hexagonal Mo$_{2}$ZrHf$_{3}$N$_{6}$ (#187); DFT-PBEsol; elastic modulus C$_{33}$ 498.1 GPa; elastic modulus C$_{44}$ 76.75 GPa; Poisson's ratio ν$_{H}$ in the Hill approximation 0.330; isotropic aggregate V$_{P}$ 6.241 km/s; speed of sound (shear waves, polycrystal) 3.142 km/s; Debye characteristic temperature from elastic data 473.1 K
rhombohedral HfTeH$_{2}$ (#160); vdW-DF-cx; elastic modulus C$_{33}$ 213.7 GPa; elastic modulus C$_{44}$ 40.50 GPa; Poisson's ratio ν$_{H}$ in the Hill approximation 0.241; isotropic aggregate V$_{P}$ 4.372 km/s; speed of sound (shear waves, polycrystal) 2.554 km/s; Debye characteristic temperature from elastic data 353.0 K
rhombohedral CaLi$_{2}$Na$_{2}$P$_{2}$ (#166); hybrid DFT (HSE06); elastic modulus C$_{33}$ 55.48 GPa; elastic modulus C$_{44}$ 29.53 GPa; Poisson's ratio ν$_{H}$ in the Hill approximation 0.191; isotropic aggregate V$_{P}$ 6.367 km/s; speed of sound (shear waves, polycrystal) 3.937 km/s; Debye characteristic temperature from elastic data 480.5 K
Nb3Mo2Co (P4/mmm); hybrid DFT (HSE06); elastic modulus C$_{33}$ 404.6 GPa; elastic modulus C$_{44}$ 24.11 GPa; Poisson's ratio ν$_{H}$ in the Hill approximation 0.386; isotropic aggregate V$_{P}$ 5.641 km/s; speed of sound (shear waves, polycrystal) 2.435 km/s; Debye characteristic temperature from elastic data 327.1 K